compound	symmetry	system	functional	computed smallest direct gap [eV]
BaTi2O5	Pnma	+1.5% equibiaxial strain in (100), other strain components zero	GW (G₀W₀@r2SCAN)	5.033
BeSnPSb	Cc	-	HSE06	0.890